{"compound": "GeSi4", "space_group": "Imm2", "experimental value": "Si0.8Ge0.2 (alloy, amorphous): optical gap = 1.62 eV (film, hydrogenated (a-Si1-xGex:H), glow discharge)", "method": "HSE06", "calculated band gap [eV]": 1.04}
{"compound": "Li4RhO4", "space_group": "I4/m", "method": "HSE06", "E_f [eV atom⁻¹]": -1.54}
{"compound": "triclinic C5H4N2O3S2", "space_group": "P-1", "method": "HSE06+D3", "calculated band gap [eV]": 3.25}
{"compound": "orthorhombic MgMn2Hg2Te5", "space_group": "Imm2", "system": "in the unit cell of MgCd2Hg2Te5", "method": "PBEsol", "maximum local spin moment [μ_B]": 4.265}